r2SCAN shifted to the HSE06 gap gives LiAgTcCl6 (P-31c) a long-wavelength limit of the optical refractive index n_∞ of 2.12, a high-frequency dielectric constant of 4.50, a refractive index at 589 nm of 2.28, a long-wavelength birefringence of 0.022, an optical birefringence at 589 nm of 0.041 and a direct-transition absorption onset at α = 1 × 10⁴ cm⁻¹ of 2.74 eV.

r2SCAN+rVV10 predicts that SrRuP (P4/nmm, no. 129) has a density of states at the Fermi level of 0.57 per eV per atom.